DFT results

NbHf in Fd3̄m, #227 by PBEsol (remark: without LO-TO splitting) -> highest optical phonon frequency at Γ 166 1/cm